Calculated properties

With HSE06, we obtain for trigonal TlCdCrBr6 (space group No. 149) a theoretical bandgap of 2.49 eV.

Calculations on YSc2InAs (space group P4/mmm) with BLYP (remark: without LO-TO splitting) yield a highest phonon wavenumber at q = 0 (without LO–TO splitting) of 374 cm^-1.

With HSE06, we obtain for rhombohedral K2LiMoO3F3 (space group No. 146) a crystallographic density D_x of 3.080 g/cm³, an average nearest-neighbor distance ⟨d_NN⟩ of 2.054 Å, an a-axis length of 5.592 Å, a lattice constant c of 17.08 Å and an average distance from the K site to its 6 nearest neighbors of 2.676 Å.

Calculations on tetragonal Ti2Ag5 (space group No. 139) (ε_[100] = +0.75%, uniaxial) with PBEsol yield a V/N of 16.6 Å³/atom.